Cd3HgSb4As2P2 (space group Cm, #8) by LDA (VWN) (remark: doubtful: it includes the strain energy of another functional's geometry) → excess enthalpy over a mechanical mixture of R3m Cd3HgSb4As4 and R3m Cd3HgSb4P4 4.073 meV per atom
Cd3HgSb4AsP3 (space group Cm) by rSCAN (remark: doubtful: it includes the strain energy of another functional's geometry) → excess enthalpy over a mechanical mixture of R3m Cd3HgSb4As4 and R3m Cd3HgSb4P4 2.919 meV per atom